Computed values

Q: What does transition-state theory on r²SCAN+rVV10 give for the etch step (*O)Si(CH3)3 + HF(g) + HF(g) → (*O)SiF(CH3)2 + CH4(g) + HF(g) (HF replacing CH3, with a second HF as the proton's relay) on α-cristobalite SiO2(101) with surface densities of 2.4 × 10^14 cm⁻² OSiMe3 and 2.4 × 10^14 cm⁻² OH (1.63 nm² cell) (remark: this method missed its lab check on barriers; a higher saddle may lie on the way)?
A: The log10 of the rate constant of crossing the barrier in s⁻¹ (from the adsorbed state, 25 °C) is -19.5, the log10 of the rate constant of crossing the barrier in s⁻¹ (from the adsorbed state, 250 °C) is -5.7 and the log10 of the rate constant of crossing the barrier in s⁻¹ (from the adsorbed state, 600 °C) is 1.6.